{"compound": "cyclo[C(CH)CHCHCHCH]* + * → cyclo[C(C)CHCHCHCH]* + H* over Ir(111)", "method": "harmonic transition-state theory on optB88-vdW//rev-vdW-DF2", "remark": "the same calculation in rev-vdW-DF2 missed its lab check on barriers", "log10(k_f/s⁻¹) at 200 °C": 6.9, "log10(k_f/s⁻¹) at 300 °C": 8.0, "log10(k_f/s⁻¹) at 400 °C": 8.8, "log10 k_b (s⁻¹ per site, unit coverages) at 300 °C": 7.6}
{"compound": "Hf(MeCp)2Me(OMe) adsorbed on W(110), with half a layer of O in threefold hollows (2×1)", "system": "coverage 0.59 per nm², intact", "method": "rev-vdW-DF2", "remark": "not checked against measurements; at best metastable, as a reacted form is lower in r2SCAN+rVV10", "electronic adsorption energy ΔE_ads, exothermic negative [eV]": -1.37}
{"compound": "V_O in a TaN(001)/m-HfO2(001)/TaN(001) stack", "system": "6.2 Å from the electrode's outer plane at interface 2, in the monoclinic HfO2, at a site bonded to 3 Hf, 7.5×10¹³ per cm²", "method": "r2SCAN", "remark": "one site in one model", "defect charge state in electronic equilibrium with the electrode [e]": 0.00, "shortest Hf-Hf distance across the vacancy [angstrom]": 3.27}
{"compound": "porous organosilicate glass (SiCOH) with two methyl groups to three Si (modelled as Si27C18O45H54)", "system": "reaction Si-CH3 + H2O → Si-OH + CH4 of one molecule with one Si-CH3 bond, at one 1.84 Å bond picked for a low transition state, with the attacked Si bonded to 3 O and 1 C, and the leaving C to 3 H and 1 Si at angles of 110°, 111° and 111° to the bond", "method": "transition-state theory on r²SCAN+rVV10", "remark": "not checked against measurements; the glass is a bond-switching model; includes a lasting rearrangement of the glass; no tunnelling or back reaction", "reaction rate per bond at 400 °C in equilibrium with a gas reservoir at 1 bar (log10 of the value in s⁻¹)": -6.3, "reaction rate per bond at 900 °C in equilibrium with a gas reservoir at 1 bar (log10 of the value in s⁻¹)": -1.2}